Cd<sub>3</sub>PbSe<sub>4</sub> (Cm, monoclinic) (biaxial ε<sub>∥</sub> = -1.2%, (100) plane) was studied in DFT (LDA), where its energy difference ΔE with respect to the unstrained lattice equals 2.101 meV per atom and its mean biaxial stress (tension positive) equals -0.885 GPa. Within EAM (force field), PdPtFe<sub>6</sub> (P4/mmm, tetragonal) (applied [100]–[001] shear of +1.2%) is found to have an energy difference ΔE with respect to the unstrained lattice of 0.456 meV per atom and a shear stress τ of 0.991 GPa. A nanosheet of W<sub>2</sub>S<sub>3</sub>Se (+1% uniaxial strain along the shortest lattice vector) was studied in Stillinger-Weber (force field), where its energy difference ΔE with respect to the unstrained lattice equals 1.057 meV per atom and its 2D uniaxial stress σ (positive in tension) equals 1.179 N/m. SnSiO<sub>4</sub> (Cmmm, orthorhombic) (biaxially strained by +1% in the (001) plane, cell otherwise fixed) was studied in rigid-ion Morse (force field), where its energy difference ΔE with respect to the unstrained lattice equals 3.739 meV per atom and its mean biaxial stress (tension positive) equals 5.801 GPa. Within DFT-PBEsol, Sn<sub>2</sub>STe (Cm, monoclinic) (-3% strain along the [100] axis, no transverse cell relaxation) is found to have an energy difference ΔE with respect to the unstrained lattice of 7.656 meV per atom and an applied uniaxial stress (σ > 0 for tension) of -3.085 GPa. ferroelectric LiNbO3 (R3c) (+3% biaxial strain in the (0001) plane, other dimensions held) was studied in PET-MAD-S 1.6 (machine-learned potential), where its energy difference ΔE with respect to the unstrained lattice equals 13.47 meV per atom and its mean biaxial stress (tension positive) equals 6.073 GPa. cubic strontium hafnium oxide (Pm-3m, cubic) (uniaxial [110] strain of -0.8%) was studied in DFT-PBE, where its energy difference ΔE with respect to the unstrained lattice equals 0.713 meV per atom and its applied uniaxial stress (σ > 0 for tension) equals -1.852 GPa. Within SevenNet-0 (machine-learned potential), AlFeBi2O6 (No. 146) (-1.2% [1-100] uniaxial strain) (remark: not the ground state) is found to have an energy difference ΔE with respect to the unstrained lattice of 0.769 meV per atom and an applied uniaxial stress (σ > 0 for tension) of -1.732 GPa. Within MACE-MPA-0 (machine-learned potential), Cd<sub>6</sub>Se<sub>5</sub>Te (Cm, monoclinic) (biaxial ε<sub>∥</sub> = +0.75%, (010) plane) is found to have an energy difference ΔE with respect to the unstrained lattice of 0.640 meV per atom and a mean biaxial stress (tension positive) of 0.438 GPa. ZrTiO4 (Cmmm) (+1.6% biaxial strain in the (100) plane) was studied in DFT (LDA), where its energy difference ΔE with respect to the unstrained lattice equals 9.603 meV per atom and its mean biaxial stress (tension positive) equals 8.248 GPa. Within SCAN, rhombohedral Sb (R-3m) (-2.4% uniaxial strain along [0001]) is found to have an energy difference ΔE with respect to the unstrained lattice of 2.680 meV per atom and an applied uniaxial stress (σ > 0 for tension) of -1.134 GPa. Within DFT-PBEsol, barium tritelluride (P-42<sub>1</sub>m, tetragonal) (+2.4% strain along the [100] axis, no transverse cell relaxation) is found to have an energy difference ΔE with respect to the unstrained lattice of 2.706 meV per atom and an applied uniaxial stress (σ > 0 for tension) of 1.061 GPa. Within SevenNet-l3i5 (machine-learned potential), ScTaO4 (Cmc21) (-0.8% biaxial strain in the (100) plane) is found to have an energy difference ΔE with respect to the unstrained lattice of 1.073 meV per atom and a mean biaxial stress (tension positive) of -1.633 GPa. rhombohedral BiFeO3 (R3c) (+1% biaxial strain in the (0001) plane, other dimensions held) was studied in SevenNet-l3i5 (machine-learned potential), where its energy difference ΔE with respect to the unstrained lattice equals 2.349 meV per atom and its mean biaxial stress (tension positive) equals 2.885 GPa. SnTiBa<sub>2</sub>O<sub>6</sub> (P4/mmm, tetragonal) (biaxial ε<sub>∥</sub> = +2%, (001) plane) was studied in BLYP, where its energy difference ΔE with respect to the unstrained lattice equals 8.675 meV per atom and its mean biaxial stress (tension positive) equals 4.613 GPa. Within PET-OMAD-S+D3(BJ) (machine-learned potential), Bi<sub>2</sub>Sb<sub>2</sub>Se<sub>3</sub>Te<sub>3</sub> (Pm, monoclinic) (applied [100]–[010] shear of +3%) is found to have an energy difference ΔE with respect to the unstrained lattice of 2.097 meV per atom and a shear stress τ of 0.777 GPa. Within DFT-PBEsol, PdPtTe<sub>4</sub> (P2<sub>1</sub>/c, monoclinic) (uniaxial [001] strain of -2.4%) is found to have an energy difference ΔE with respect to the unstrained lattice of 3.572 meV per atom and an applied uniaxial stress (σ > 0 for tension) of -1.986 GPa. Within CHGNet 0.3.0 (machine-learned potential), manganese aluminium boride MAB phase (+2.4% strain along the [100] axis, no transverse cell relaxation) is found to have an energy difference ΔE with respect to the unstrained lattice of 3.567 meV per atom and an applied uniaxial stress (σ > 0 for tension) of 5.185 GPa. Within PET-OMAD-S (machine-learned potential), SnGeS<sub>3</sub>Se (Ima2, orthorhombic) (biaxial ε<sub>∥</sub> = +3%, (001) plane) is found to have an energy difference ΔE with respect to the unstrained lattice of 10.16 meV per atom and a mean biaxial stress (tension positive) of 2.345 GPa. Within CHGNet 0.3.0 (machine-learned potential), iron sesquioxide (R-3c, rhombohedral) (uniaxial [11-20] strain of -1%) is found to have an energy difference ΔE with respect to the unstrained lattice of 0.499 meV per atom and an applied uniaxial stress (σ > 0 for tension) of -1.481 GPa. PbTiBa<sub>2</sub>O<sub>6</sub> (Amm2, orthorhombic) (biaxial ε<sub>∥</sub> = +0.75%, (001) plane) was studied in DFT-PBE, where its energy difference ΔE with respect to the unstrained lattice equals 1.092 meV per atom and its mean biaxial stress (tension positive) equals 1.642 GPa. Within DFT-PBE, fluorite cadmium(II) fluoride (biaxial ε<sub>∥</sub> = -2.4%, (001) plane) is found to have an energy difference ΔE with respect to the unstrained lattice of 9.219 meV per atom and a mean biaxial stress (tension positive) of -4.368 GPa. β-GaSe (P63/mmc) (-0.8% biaxial strain in the (0001) plane) was studied in PBE+D3(BJ), where its energy difference ΔE with respect to the unstrained lattice equals 1.383 meV per atom. rutile-type nickel difluoride (biaxially strained by +3% in the (001) plane, cell otherwise fixed) was studied in DFT-PBEsol (remark: doubtful), where its energy difference ΔE with respect to the unstrained lattice equals 12.23 meV per atom and its mean biaxial stress (tension positive) equals 6.300 GPa.